First-principles data

reduced-density amorphous InGaZnO4 (ρ = 4.75 g cm⁻³), Ga atom (neighbours O at 1.84, 1.84 and 1.87 Å; H at 1.56 Å; nearest metal In at 2.99 Å; 1.56 Å from the defect) at interstitial H (charge -1; as H on metal; nearest metals Ga at 1.6 Å, Ga at 2.0 Å, Ga at 2.8 Å, Zn at 3.3 Å and In at 3.4 Å) / r2SCAN (remark: such values missed their lab check; a learned potential made the glass; usually not the lowest form at this charge) / NQCC C_Q for Ga-71: 19.9 MHz / asymmetry ηQ of the quadrupole coupling tensor: 0.55